compound & space group & case & functional & remark & result \\
\hline
SnReS4 & C2/m & at 6 GPa & r2SCAN-L & - & electronic density of states near the Fermi level (within about 0.2 eV) 0.577 states/eV per atom; maximum local spin moment 0.000 μB \\
Ta2Cr3 & I4/mmm & on the lattice of V2Cr3 & DFT-PBEsol & - & electronic density of states near the Fermi level (within about 0.2 eV) 0.549 states/eV per atom \\
MnSe & P63/mmc & - & DFT-HSE06 & not the ground state & electronic density of states near the Fermi level (within about 0.2 eV) 0.107 states/eV per atom; DOS spin polarization near EF 24.87 %; maximum local spin moment 4.462 μB \\
TiNi6Al & Pmm2 & on the lattice of TiCu6Al & PBEsol+SOC & - & electronic density of states near the Fermi level (within about 0.2 eV) 1.015 states/eV per atom \\
Ca5Au4Cd & P4/mmm & - & DFT (LDA) & doubtful & electronic density of states near the Fermi level (within about 0.2 eV) 0.669 states/eV per atom \\
Ta2NbS6 & P-31m & on the lattice of Ta2CrS6 & rev-vdW-DF2 & - & electronic density of states near the Fermi level (within about 0.2 eV) 0.513 states/eV per atom \\
Mn2Ge & P63/mmc & +0.75% biaxial strain in the (0001) plane & MS2 & - & electronic density of states near the Fermi level (within about 0.2 eV) 0.547 states/eV per atom; DOS spin polarization near EF -27.83 %; maximum local spin moment 2.793 μB \\
hcp gallium & P63/mmc & - & WC & - & electronic density of states near the Fermi level (within about 0.2 eV) 0.386 states/eV per atom; mean Fermi velocity ⟨vF⟩ 16.00 10⁵ m/s; ΔE (vs. Pa-3 phase) -19.41 meV per atom \\